Crystal, Space group, Case, Functional, Result
W8Ir8MnCo15, Cm, -, r²SCAN, D(E) averaged from about 0.4 eV below to about 0.4 eV above EF 0.569 states/eV per atom; spin polarisation near the Fermi level 0.45 %; largest local magnetic moment (spin contribution) 3.203 μB
tetragonal Ba₂S, P4/nmm, "neutral barium vacancy (5-fold site), 24-atom cell", LDA, D(E) averaged from about 0.4 eV below to about 0.4 eV above EF 0.595 states/eV per atom
tetragonal CaCu₂P₂, I4/mmm, -, HSE12s, D(E) averaged from about 0.4 eV below to about 0.4 eV above EF 0.168 states/eV per atom
cubic ordered Ta₀.₅Nb₀.₅W₀.₅Mo₀.₅, F4̄3m, -, r²SCAN, D(E) averaged from about 0.4 eV below to about 0.4 eV above EF 0.736 states/eV per atom
trigonal TiMo₂RuN₄, P3̄m1, "substitutional sulfur on the nitrogen site (next to 3 Mo and 3 Ru), 1 in 16", r²SCAN, D(E) averaged from about 0.4 eV below to about 0.4 eV above EF 0.589 states/eV per atom
tetragonal Zr₂NbSi₂, P4/mbm, -, LDA, D(E) averaged from about 0.4 eV below to about 0.4 eV above EF 0.474 states/eV per atom
Ca2La3Sn3, P63/mcm, "neutral La vacancy, 32-atom cell", r2SCAN+rVV10, D(E) averaged from about 0.4 eV below to about 0.4 eV above EF 0.389 states/eV per atom
Nb5C2, C2/c, -, HSE06, D(E) averaged from about 0.4 eV below to about 0.4 eV above EF 0.453 states/eV per atom
triclinic Rh₃Ga₅, P1̄, "substitutional aluminum on the gallium site (site 2 of 5), 1 in 20", PBEsol, D(E) averaged from about 0.4 eV below to about 0.4 eV above EF 0.293 states/eV per atom
rhombohedral BaCu₃S₃, R3̄, "substitutional phosphorus on the sulfur site, 1 in 12", r²SCAN, D(E) averaged from about 0.4 eV below to about 0.4 eV above EF 0.628 states/eV per atom
cubic TaMn₄Ga, F4̄3m, -, MS-PBEl, D(E) averaged from about 0.4 eV below to about 0.4 eV above EF 0.959 states/eV per atom; spin polarisation near the Fermi level 45.90 %; largest local magnetic moment (spin contribution) 1.043 μB
Ti3Nb2Al2C3, R-3m, "neutral Nb-on-Al antisite, 40-atom cell", r²SCAN, D(E) averaged from about 0.4 eV below to about 0.4 eV above EF 0.414 states/eV per atom
Nb2AlC MAX phase, P63/mmc, -, rSCAN, D(E) averaged from about 0.4 eV below to about 0.4 eV above EF 0.355 states/eV per atom
orthorhombic Ni₇AgB₄, Immm, close pair, HSE12s, D(E) averaged from about 0.4 eV below to about 0.4 eV above EF 0.337 states/eV per atom
C15 NbCr₂, -, "substitutional silver on the niobium site, 1 in 8", LDA, D(E) averaged from about 0.4 eV below to about 0.4 eV above EF 0.978 states/eV per atom
Co3Ga4, R-3m, "Ru substituting for Co (11-fold site), 1 in 12", PBEsol, D(E) averaged from about 0.4 eV below to about 0.4 eV above EF 0.710 states/eV per atom